First-principles data

Ca3Ag2Zn (Cmmm), (100) surface plane, 7.7 Å thick film
functional: r2SCAN meta-GGA
vacuum work function: 2.9 eV